DFT results

Crystal & Space group & Case & Theory & Calculated band-gap energy [eV] \\
\hline
monoclinic In₄GaAlAs₆ & Cm & - & DFT-PBEsol & 0.00 \\
ScAgS2 & R3m & (11-20) surface, 3.7 Å film & DFT-HSE06 & 3.06 \\